Calculated properties

ωB97X-D3(BJ) run on entrance-channel complex of the protolysis HfF4(g) + (CH3)2NNH2(g) → Hf(CH3N(CH3)NH)F3(g) + HF(g), singlet finished: d(Hf–F) for the bond broken by the reaction = 1.97 Å, hafnium-fluorine bond order from Mayer analysis for the bond that the reaction breaks = 0.81, d(H–N) for the bond broken by the reaction = 1.01 Å, hydrogen-nitrogen bond order from Mayer analysis for the bond that the reaction breaks = 0.95, distance between the Hf and N atoms that become bonded in the reaction = 2.37 Å, Mayer bond order of the Hf–N bond formed in the reaction = 0.57
ωB97X-D3(BJ) run on gas-phase silylation reaction HfF4 + SiHCl3 → Hf(SiCl3)F3 + HF finished: length of the reacting Hf–F bond in the first reactant = 1.90 Å, Mayer bond order of the first reactant's reacting hafnium–fluorine bond = 0.98, atomic charge of Hf in the first reactant from Hirshfeld population analysis = 1.07 e, length of the reacting H–Si bond in the second reactant = 1.47 Å, H-Si Mayer BO (reacting bond, reactant 2) = 0.94
ωB97X-D3(BJ) run on complex of HfClF3 with SiF(CH3)3 formed when HfF4 and SiCl(CH3)3 exchange ligands in the gas phase, singlet finished: d(Hf–F) for the bond broken by the reaction = 2.29 Å, hafnium-fluorine bond order from Mayer analysis for the bond that the reaction breaks = 0.24, d(Si–Cl) for the bond broken by the reaction = 3.79 Å, silicon-chlorine bond order from Mayer analysis for the bond that the reaction breaks = 0.00, distance between the Hf and Cl atoms that become bonded in the reaction = 2.38 Å, Mayer bond order of the Hf–Cl bond formed in the reaction = 0.98